## Cu–0.09% Zr with a grain size of 200 nm and Σ5(310) grain boundaries
PBE with saddles results
solute concentration in the bulk of the grains: 0.033 at%
segregation energy (E_segr): -1.63 eV
log10 lifetime (h): 6.40

## silver alloyed with 0.12% antimony (Σ5(100) twist GBs, grain size d = 80 nm)
PBE segregation energy in McLean's isotherm results
solute concentration in the bulk of the grains: 0.120 at%

## Cu–0.1% Zr with a grain size of 140 nm and Σ5(310) grain boundaries
PBE segregation energy in McLean's isotherm results
solute concentration in the bulk of the grains: 0.018 at%

## Ag–0.6% Sc with a grain size of 42 nm and Σ5(310) grain boundaries
PBE segregation energy in McLean's isotherm results
solute concentration in the bulk of the grains: 0.291 at%